Computed values

* amorphous multicomponent oxide with In, Ga and Zn cations in a mole ratio of 1:4:1, Ga atom (bonded to 6 O; 3.77 Å from the defect) at interstitial H (charge +1; as a hydroxyl; nearest metals Ga at 2.5 Å, Ga at 2.6 Å, Ga at 2.6 Å, Ga at 3.1 Å and Ga at 3.2 Å): r²SCAN (remark: not checked against measurements; a learned potential made the glass; without the cell's charged background, about 0.2 eV higher per unit of positive charge; with the core hole its sign may differ) initial-state ΔBE(Ga 1s) vs. the Ga mean in the defect-free film 0.04 eV, defect-induced initial-state shift in the Ga 1s binding energy of the same atom 0.13 eV
* amorphous Ga-Zn oxide (Ga:Zn = 2:1), Ga atom (bonded to 4 O; 3.79 Å from the defect) at an O vacancy (charge 0; the missing O was bonded to 3 Ga; nearest metals Ga at 1.5 Å, Ga at 1.9 Å, Ga at 2.2 Å, Ga at 3.1 Å and Zn at 3.4 Å): r²SCAN (remark: not checked against measurements; a learned potential made the glass; includes a lasting rearrangement of the glass; with the core hole its sign may differ) initial-state ΔBE(Ga 1s) vs. the Ga mean in the defect-free film 0.35 eV, defect-induced initial-state shift in the Ga 1s binding energy of the same atom -0.26 eV
* amorphous InGaO_x (In/Ga = 1/5), Ga atom (bonded to 5 O; to 6 O without the defect; 2.36 Å from the defect) at an O vacancy with two H 4.2 and 7.2 Å away (charge +2; as one H on metal and a hydroxyl; the missing O was bonded to 3 Ga; the metals nearest to the vacant site are Ga at 1.9 Å, Ga at 2.2 Å, Ga at 2.3 Å, Ga at 3.0 Å and Ga at 3.0 Å): r²SCAN (remark: not checked against measurements; a learned potential made the glass; without the cell's charged background, about 0.2 eV higher per unit of positive charge; with the core hole its sign may differ) initial-state ΔBE(Ga 1s) vs. the Ga mean in the defect-free film 0.30 eV, defect-induced initial-state shift in the Ga 1s binding energy of the same atom 0.32 eV
* amorphous InGaO_x (In/Ga = 1/2), Ga atom (bonded to 5 O; 2.96 Å from the defect) at interstitial H (charge -1; as a hydroxyl; nearest metals Ga at 2.4 Å, Ga at 2.6 Å, In at 2.7 Å, Ga at 2.9 Å and In at 2.9 Å): r²SCAN (remark: not checked against measurements; a learned potential made the glass; metals trap two of the electrons, and in HSE06 such forms are almost never as stable as charge +1; includes a lasting rearrangement of the glass; without the cell's charged background, about 0.2 eV higher per unit of positive charge; with the core hole its sign may differ) initial-state ΔBE(Ga 1s) vs. the Ga mean in the defect-free film 0.16 eV, defect-induced initial-state shift in the Ga 1s binding energy of the same atom 0.39 eV
* amorphous GaZnO_x (Ga/Zn = 1/1), Ga atom (bonded to 5 O; to 4 O without the defect; 3.31 Å from the defect) at an O vacancy (charge +2; the missing O was bonded to 2 Ga and 2 Zn; nearest metals Ga at 1.9 Å, Zn at 2.2 Å, Zn at 2.3 Å, Ga at 3.3 Å and Zn at 3.6 Å): r²SCAN (remark: not checked against measurements; a learned potential made the glass; includes a lasting rearrangement of the glass; without the cell's charged background, about 0.2 eV higher per unit of positive charge; with the core hole its sign may differ) initial-state ΔBE(Ga 1s) vs. the Ga mean in the defect-free film 0.15 eV, defect-induced initial-state shift in the Ga 1s binding energy of the same atom 0.03 eV
* amorphous Ga-Zn oxide (Ga:Zn = 5:1), Ga atom (bonded to 4 O; 1.56 Å from the defect) at an O vacancy (charge +2; the missing O was bonded to 3 Ga; nearest metals Ga at 1.6 Å, Ga at 2.2 Å, Ga at 2.6 Å, Ga at 3.3 Å and Ga at 3.4 Å): r²SCAN (remark: not checked against measurements; a learned potential made the glass; includes a lasting rearrangement of the glass; without the cell's charged background, about 0.2 eV higher per unit of positive charge; with the core hole its sign may differ) initial-state ΔBE(Ga 1s) vs. the Ga mean in the defect-free film -0.17 eV, defect-induced initial-state shift in the Ga 1s binding energy of the same atom -0.31 eV
* amorphous multicomponent oxide with In, Ga and Zn cations in a mole ratio of 2:3:1, Ga atom (with a share of the trapped electrons; neighbours O at 1.86, 1.88 and 1.89 Å; nearest metal Zn at 2.45 Å; 1.65 Å from the defect) at an O vacancy (charge 0; the missing O was bonded to 2 In, 1 Ga and 1 Zn; nearest metals Zn at 1.6 Å, Ga at 1.7 Å, In at 2.4 Å, In at 2.6 Å and In at 3.5 Å): r²SCAN (remark: not checked against measurements; a learned potential made the glass; with the core hole its sign may differ) initial-state ΔBE(Ga 1s) vs. the Ga mean in the defect-free film 0.01 eV, defect-induced initial-state shift in the Ga 1s binding energy of the same atom -0.13 eV
* am-Ga2O3, Ga atom (neighbours O at 1.86, 1.88, 1.95 and 2.17 Å; H at 1.67 Å; nearest metal Ga at 2.94 Å; 1.67 Å from the defect) at an O vacancy holding one H (charge -1; as H on metal; the missing O was bonded to 3 Ga; nearest metals Ga at 1.9 Å, Ga at 2.0 Å, Ga at 2.2 Å, Ga at 3.0 Å and Ga at 3.2 Å): r²SCAN (remark: not checked against measurements; a learned potential made the glass; metals trap two of the electrons; without the cell's charged background, about 0.2 eV higher per unit of positive charge; with the core hole its sign may differ) initial-state ΔBE(Ga 1s) vs. the Ga mean in the defect-free film -0.03 eV, defect-induced initial-state shift in the Ga 1s binding energy of the same atom 0.14 eV